BN (boron nitride) (F4̄3m, #216), W at an interstitial site (Wᵢ), neutral / r²SCAN / distance from W to B (the nearest B) 1.91 Å / stretching force constant between W and B (the nearest B) 28.6 eV/Å² / distance from W to B (the 2nd to 3rd nearest B) 1.94 Å / stretching force constant between W and B (the 2nd to 3rd nearest B) 23.2 eV/Å² / distance from W to B (the 4th nearest B) 1.99 Å / stretching force constant between W and B (the 4th nearest B) 18.1 eV/Å²